First-principles data

Calculations on the removal of one surface atom as SiF2(g) on F-covered Si(100) at 1.7 F atoms/nm², starting from the clean p(2×2) buckled-dimer surface (1.18 nm² surface cell) with rev-vdW-DF2//r²SCAN+rVV10 (remark: not checked against measurements; an upper bound) yield a minimum removal energy over the sites sampled, any ligands coming from the surface of 4.10 eV.